Task: estimate the DFT-r2SCAN result for yttrium in place of an titanium atom in amorphous TiSi (site-averaged) (remark: a learned potential made the glass).
Answer: q_Bader(Y) 1.40 e, Y Bader volume 14.3 Å³, local magnetic moment of Y 0 μB and distance between Y and the closest atom 2.75 Å